First-principles data

NaPtF5 in C2/c
functional: HSE06
calculated smallest valence-to-conduction band separation at the same k-point: 2.48 eV
calculated band gap with SOC: 2.56 eV
calculated lowest direct bandgap including spin-orbit interaction: 2.56 eV

K₃Se₆Tb₂Tm in No. 12
functional: HSE06
remark: 4f levels left out
calculated smallest valence-to-conduction band separation at the same k-point: 3.26 eV

Cl₈Co₂K₃Na in No. 164
functional: r2SCAN+U+rVV10
calculated smallest valence-to-conduction band separation at the same k-point: 3.56 eV

AgBr₆LiOs in No. 163
functional: HSE06
calculated smallest valence-to-conduction band separation at the same k-point: 1.20 eV

CaH₉K₃Mg₂ in No. 164
functional: r2SCAN
calculated smallest valence-to-conduction band separation at the same k-point: 3.74 eV

BaBr₂EuH₂ in No. 99
functional: r2SCAN
calculated smallest valence-to-conduction band separation at the same k-point: 0.93 eV

LiO₄SiTm in No. 62
functional: HSE06
remark: 4f levels left out
calculated smallest valence-to-conduction band separation at the same k-point: 6.73 eV

NbP₂S₆ in No. 1
functional: HSE06
calculated smallest valence-to-conduction band separation at the same k-point: 1.31 eV